Within DFT-LDA, an isolated sheet of iridium oxide (IrO2) (+2% biaxial strain in its plane) (remark: doubtful) is found to have an E_strained − E_unstrained of 13.75 meV per atom.
CdHgAsBr in R3m (-2.4% uniaxial strain along [0001]) was studied in PET-OMat-S+D3(BJ) (machine-learned potential), where its E_strained − E_unstrained equals 2.302 meV per atom and its axial stress under uniaxial loading (tensile positive) equals -0.987 GPa.
sinoite (disilicon dinitride oxide) (+4.5% shear strain between [001] and [100]) was studied in DFT (PBE), where its E_strained − E_unstrained equals 4.550 meV per atom and its shear stress equals 2.662 GPa.
Within MACE-MPA-0 (machine-learned potential), ordered Zr0.5Ti0.5O2 in Cmmm (-1.5% uniaxial strain along [001]) is found to have an E_strained − E_unstrained of 2.537 meV per atom and an axial stress under uniaxial loading (tensile positive) of -4.543 GPa.
An isolated sheet of vanadium disulfide (VS2) (-1.5% uniaxial strain along a shortest lattice vector) was studied in PET-OMat-S (machine-learned potential), where its E_strained − E_unstrained equals 1.922 meV per atom and its uniaxial membrane stress (negative in compression) equals -1.441 N/m.
Within PET-OMAD-S (machine-learned potential), Ga2Al2N3As in Cm (-0.75% uniaxial strain along [001]) is found to have an E_strained − E_unstrained of 0.495 meV per atom and an axial stress under uniaxial loading (tensile positive) of -1.492 GPa.
Within PET-OMat-S (machine-learned potential), shandite-type Co3InSnS2 (+3% biaxial strain in the (11-20) plane) is found to have an E_strained − E_unstrained of 15.96 meV per atom and an average in-plane stress (tensile positive) of 5.083 GPa.
Within PET-OMAD-S (machine-learned potential), Ga4PAs2Sb in R3m (+1% biaxial strain in the (0001) plane) is found to have an E_strained − E_unstrained of 1.902 meV per atom and an average in-plane stress (tensile positive) of 1.281 GPa.
Within DFT (PBEsol), Li4AuCuSb2 in R3m (+3% biaxial strain in the (0001) plane, other dimensions held) is found to have an E_strained − E_unstrained of 13.06 meV per atom and an average in-plane stress (tensile positive) of 3.991 GPa.
Cd2HgSTe2 in Imm2 (+0.8% uniaxial strain along [001]) was studied in DFT-LDA, where its E_strained − E_unstrained equals 0.151 meV per atom and its axial stress under uniaxial loading (tensile positive) equals 0.199 GPa.
Within PET-MAD-S 1.6 (machine-learned potential), Mg2AgCd in Fm-3m (+1% uniaxial strain along [111]) is found to have an E_strained − E_unstrained of 0.695 meV per atom and an axial stress under uniaxial loading (tensile positive) of 1.159 GPa.
sphalerite-type cadmium telluride (-1% biaxial strain in the (111) plane) was studied in CHGNet 0.3.0+D3(BJ) (machine-learned potential), where its E_strained − E_unstrained equals 0.162 meV per atom and its average in-plane stress (tensile positive) equals -0.052 GPa.
L10 FePt in P4/mmm (+1% biaxial strain in the (001) plane) was studied in SevenNet-0 (machine-learned potential), where its E_strained − E_unstrained equals 1.937 meV per atom and its average in-plane stress (tensile positive) equals 2.127 GPa.
CdSnSiGeO7 in P1 (+2.4% uniaxial strain along [010], other dimensions held) was studied in PET-OMAD-S (machine-learned potential), where its E_strained − E_unstrained equals 4.771 meV per atom and its axial stress under uniaxial loading (tensile positive) equals 5.043 GPa.
Within SevenNet-0 (machine-learned potential), MnFeCr4S8 in F-43m (-3% uniaxial strain along [110], other dimensions held) (remark: not the ground state) is found to have an E_strained − E_unstrained of 3.851 meV per atom and an axial stress under uniaxial loading (tensile positive) of -2.261 GPa.
Within PET-OMAD-S (machine-learned potential), hcp Ag in P63/mmc (-2.4% biaxial strain in the (0001) plane) is found to have an E_strained − E_unstrained of 15.21 meV per atom and an average in-plane stress (tensile positive) of -6.292 GPa.